compound  symmetry  system  functional  volume [Å³/atom]
TaTi2Se6  C2/m  -3.6% biaxial strain in the (001) plane  rVV10  22.8